Q: What does HSE06 hybrid DFT give for B on Si's site next to a vacancy of Si in zinc-blende SiGe (F-43m) (an ordered alloy, charge 0, spin 1/2, about Cs symmetry, nucleus: Ge with 3 Si at 2.40 to 2.41 Å, with the most spin) (remark: the isotropic part lacks core polarization)?
A: The isotropic ⁷³Ge hyperfine coupling a is -174 MHz and the axial ⁷³Ge hyperfine coupling b (A∥ = a + 2b) is -19.5 MHz.